Simulation summary

TiHf2S6 in P-3m1, biaxial ε∥ = -1%, (0001) plane
functional: MACE-MPA-0+D3(BJ) (machine-learned potential)
lowest Γ-point phonon frequency excluding acoustic modes (imaginary reported as negative): 20.23 cm⁻¹

V3Li2NaO6 in Cm
functional: DFT-PBEsol
remark: doubtful
average electron effective mass: 1.27 mₑ